1. wurtzite gallium(III) nitride in No. 186, V_Ga-Ge_Ga pair, charge +1, spin 3/2, about C1 symmetry, nucleus: Ga with 4 N at 1.92 to 1.97 Å, 4.77 Å from the atom with the most spin: r²SCAN on HSE06 geometries (remark: the ground state is unsure) ⁶⁹Ga quadrupole coupling constant -13.1 MHz, site spin magnetisation (Voronoi-cell integration) -0.007 electrons